Computed values

Calculations on F on O's site in amorphous InGaZnO4 of low density (5.53 g/cm³) (at an O site originally bonded to Ga at 1.86 Å, Zn at 1.96 Å, In at 2.11 Å) with HISS (remark: a learned potential made the glass; not checked against measurements; one site in one model; includes a lasting rearrangement of the glass) yield a (-/+) CTL below the CBM of -0.08 eV. Calculations on nitrogen incorporated in place of oxygen in an amorphous oxide of In, Ga and Zn in the atomic ratio 2:1:2 (O site coordinated by one Ga (1.94 Å), two Zn (1.98, 1.99 Å) and one In (2.22 Å) in the pristine host) with HSE06 (relaxed in HSE06) (remark: a learned potential made the glass; not checked against measurements, and a related check on crystals missed; one site in one model; includes a lasting rearrangement of the glass) yield a (0/+) CTL below the CBM of 0.52 eV, a (-/0) CTL below the CBM of 0.94 eV, a (-/+) CTL above the VBM of 1.72 eV, a (0/+) CTL above the VBM of 1.93 eV and a (-/0) CTL above the VBM of 1.51 eV. Calculations on N_O in amorphous Ga-Zn oxide (Ga:Zn = 1:2) (O site with Ga–O = 1.85 Å and Zn–O = 1.97, 2.02, 2.12 Å before defect formation) with HSE06 (relaxed in HSE06) (remark: a learned potential made the glass; not checked against measurements, and a related check on crystals missed; the RPA puts such levels lower in energy; one site in one model) yield a (-/+) CTL below the CBM of 1.17 eV. With HISS, we obtain for the +2 charge state of the peroxide created when holes self-trap in amorphous Ga2O3 (in a few-Å radius around an O site at the VB edge, original nearest neighbors Ga 1.87 Å, Ga 1.98 Å, Ga 2.07 Å) (remark: a learned potential made the glass; not checked against measurements, and a related check on crystals missed; one site in one model) a (0/2+) CTL below the CBM of 2.64 eV and a (0/2+) CTL above the VBM of 1.85 eV. Calculations on an interstitial O2 molecule in amorphous In-Ga-Zn oxide (In:Ga:Zn = 10:1:1) (mean over sites beside voids) with DD-PBE0 (remark: a learned potential made the glass; not checked against measurements, and a related check on crystals missed) yield a (2-/0) CTL below the CBM of 0.66 eV, a (-/0) CTL below the CBM of 0.75 eV and a (2-/-) CTL below the CBM of 0.66 eV. With DFT (r2SCAN), we obtain for oxygen vacancy in amorphous In–Ga–Zn–O (In:Ga:Zn = 1:1:2) (162-atom supercell, sample 5) (remark: a learned potential made the glass; not checked against measurements; the RPA puts such levels lower in energy) an energy of the conduction band minimum relative to the (+2/0) transition level, between each charge state's most favourable site of -0.05 eV. With DD-PBE0, we obtain for V_O defect in amorphous In-Zn oxide, In/Zn = 1/5 (per-site values, averaged) (remark: a learned potential made the glass; not checked against measurements; some of its traps are shallow in r2SCAN, and may ionise in a larger cell) a (0/2+) CTL below the CBM of -0.09 eV, an E_C − ε(+2/0) after any downhill hop in each charge state of -0.17 eV and a +2/0 transition level below the conduction band, with both charges kept at one site of 0.13 eV. With r2SCAN+rVV10 with spin–orbit coupling, we obtain for Na adatom on free-standing monolayer h-BN (remark: the conduction band edge is a weakly bound state; such values missed their lab check) a (0/+) CTL below the CBM of 2.91 eV. With hybrid DFT (HSE06), we obtain for interstitial O in amorphous In-Ga-Zn oxide (In:Ga:Zn = 3:1:2) (at a site where it rests at charge 0 as a peroxide ion, with O bonded to Zn at 2.02 Å, and O bonded to Zn at 1.93 Å, Ga at 1.98 Å, In at 2.39 Å) (remark: a learned potential made the glass; not checked against measurements, and a related check on crystals missed; a single hole may be bound too weakly; one site in one model) a (-/0) CTL below the CBM of 0.61 eV, a (2-/-) CTL below the CBM of 1.02 eV, a (-/0) CTL above the VBM of 1.59 eV and a (2-/-) CTL above the VBM of 1.17 eV. Calculations on a peroxo defect of charge +2 arising from hole self-trapping in noncrystalline In-Zn oxide (In:Zn molar ratio 2:1) (on atoms at most a few Å from an O site at the VB maximum, starting bond distances to Zn/Zn/In = 1.88/1.90/2.05 Å) with HSE06 (relaxed in HSE06) (remark: a learned potential made the glass; not checked against measurements, and a related check on crystals missed; one site in one model) yield a (0/2+) CTL below the CBM of 1.06 eV and a (0/2+) CTL above the VBM of 0.93 eV. With DFT (r2SCAN), we obtain for N_O in amorphous Ga-Zn oxide (Ga:Zn = 2:1) (on a threefold-coordinated O site with Ga neighbors at 1.89, 1.93 and 1.96 Å in the pristine host) (remark: a learned potential made the glass; not checked against measurements, and a related check on crystals missed; the RPA puts such levels lower in energy; one site in one model; includes a lasting rearrangement of the glass) a (-/+) CTL below the CBM of 1.23 eV. Calculations on an O2_i molecule in a-In-Ga-Zn-O at an In:Ga:Zn atomic ratio of 4:1:1 (adjacent to a void, where the charge 0 state is a triplet O2 molecule with one O bound to In (2.48 Å) and one bound to no metal) with HSE06 (relaxed in HSE06) (remark: a learned potential made the glass; not checked against measurements, and a related check on crystals missed; one site in one model; includes a lasting rearrangement of the glass) yield a (2-/0) CTL below the CBM of 0.47 eV, a (-/0) CTL below the CBM of 0.63 eV and a (2-/-) CTL below the CBM of 0.30 eV. With HISS, we obtain for fluorine incorporated in place of oxygen in an amorphous oxide of In, Ga and Zn in the atomic ratio 1:4:1 (O site with initial bond lengths O–Zn = 1.96 and 1.98 Å, O–Ga = 2.02 Å, O–In = 2.17 Å) (remark: a learned potential made the glass; not checked against measurements; one site in one model) a (-/+) CTL below the CBM of 0.15 eV. With HSE06 (relaxed in HSE06), we obtain for interstitial oxygen in amorphous indium zinc oxide (In:Zn = 1:1) (at a site where it rests at charge 0 as a peroxide ion, with O bonded to Zn at 1.94 Å, In at 2.22 Å, Zn at 2.38 Å, and O bonded to Zn at 1.95 Å, In at 2.28 Å, Zn at 2.47 Å) (remark: a learned potential made the glass; not checked against measurements, and a related check on crystals missed; one site in one model) a (-/0) CTL below the CBM of 0.23 eV, a (2-/-) CTL below the CBM of 0.86 eV, a (2-/0) CTL above the VBM of 1.50 eV, a (-/0) CTL above the VBM of 1.82 eV and a (2-/-) CTL above the VBM of 1.18 eV. Calculations on interstitial oxygen in amorphous indium gallium oxide (In:Ga = 2:1) (at a site where it rests at charge 0 as a peroxide ion, with O bonded to Ga at 1.98 Å, In at 2.30 Å, In at 2.32 Å, and O bonded to Ga at 2.13 Å, In at 2.13 Å) with DFT (r2SCAN) (remark: a learned potential made the glass; not checked against measurements, and a related check on crystals missed; the RPA puts such levels lower in energy; one site in one model) yield a (2-/0) CTL below the CBM of 0.67 eV. Calculations on N_O in amorphous In-Zn oxide (In:Zn = 1:3) (O site, d(O–Zn) = 1.93, 2.02, 2.03 Å and d(O–In) = 2.11 Å in the defect-free cell) with HISS (remark: a learned potential made the glass; not checked against measurements, and a related check on crystals missed; a single hole may be bound too weakly; one site in one model) yield a (0/+) CTL below the CBM of 1.23 eV, a (-/0) CTL below the CBM of 1.11 eV, a (0/+) CTL above the VBM of 1.74 eV and a (-/0) CTL above the VBM of 1.86 eV. Calculations on a peroxo defect of charge +2 arising from hole self-trapping in noncrystalline In-Zn oxide (In:Zn molar ratio 1:2) (on atoms within a few Å of an O site at the top of the valence band, originally bonded to Zn at 1.92 Å, Zn at 1.94 Å, In at 2.09 Å, Zn at 2.10 Å) with hybrid DFT (HSE06) (remark: a learned potential made the glass; not checked against measurements, and a related check on crystals missed; one site in one model) yield a (0/2+) CTL below the CBM of 1.44 eV and a (0/2+) CTL above the VBM of 0.58 eV. With DFT (r2SCAN), we obtain for an interstitial O2 molecule in amorphous In-Ga-Zn oxide (In:Ga:Zn = 1:3:2) (at a site beside a void where it rests at charge 0 as a triplet O2 molecule, with O bonded to no metal, and O bonded to no metal) (remark: a learned potential made the glass; not checked against measurements, and a related check on crystals missed; one site in one model) a (2-/0) CTL below the CBM of 0.13 eV, a (-/0) CTL below the CBM of 0.02 eV and a (2-/-) CTL below the CBM of 0.24 eV. Calculations on an interstitial O2 molecule in a-InZnO with In:Zn = 5:1 (void-adjacent site whose q = 0 configuration is triplet O2 with neither O metal-bound) with DFT (r2SCAN) (remark: a learned potential made the glass; not checked against measurements, and a related check on crystals missed; one site in one model) yield a (-/0) CTL below the CBM of -0.07 eV. With hybrid DFT (HSE06), we obtain for F on O's site in amorphous In-Ga-Zn oxide (In:Ga:Zn = 1:3:6) (at an O site originally bonded to Ga at 1.87 Å, Zn at 1.97 Å, Zn at 2.05 Å, Zn at 2.05 Å) (remark: a learned potential made the glass; not checked against measurements; one site in one model; the ion has left its site, so it's more like an interstitial near a neutral vacancy; includes a lasting rearrangement of the glass) a (-/+) CTL below the CBM of -0.72 eV. With DFT (r2SCAN), we obtain for interstitial oxygen in amorphous gallium zinc oxide (Ga:Zn = 1:5) (where at net charge 0 the defect is a peroxide dumbbell, its two O ends bound to Zn at 2.03/2.04 Å and 1.90/2.16 Å respectively) (remark: a learned potential made the glass; not checked against measurements, and a related check on crystals missed; the RPA puts such levels lower in energy; one site in one model) a (2-/0) CTL below the CBM of 1.15 eV. Calculations on O interstitial in amorphous In-Ga-Zn-O (In:Ga:Zn = 3:1:1) (site forming a peroxide in charge state 0, one O bonded to Ga (1.97 Å) and In (2.19 Å), the other to Zn (2.01 Å) and In (2.20 Å)) with DD-PBE0 (remark: a learned potential made the glass; not checked against measurements, and a related check on crystals missed; one site in one model) yield a (2-/0) CTL below the CBM of 0.71 eV and a (2-/0) CTL above the VBM of 2.08 eV. Calculations on an interstitial O2 molecule in amorphous In2O3 (at a site beside a void where it rests at charge 0 as a triplet O2 molecule, with O bonded to no metal, and O bonded to no metal) with DFT (r2SCAN) (remark: a learned potential made the glass; not checked against measurements, and a related check on crystals missed; one site in one model) yield a (-/0) CTL below the CBM of -0.52 eV. Calculations on F_O in amorphous In-Ga oxide (In:Ga = 1:1) (on a threefold-coordinated O site with Ga neighbors at 1.85, 1.88 and 2.04 Å in the pristine host) with HSE06 (relaxed in HSE06) (remark: a learned potential made the glass; not checked against measurements; one site in one model; includes a lasting rearrangement of the glass) yield a (-/+) CTL below the CBM of -1.33 eV.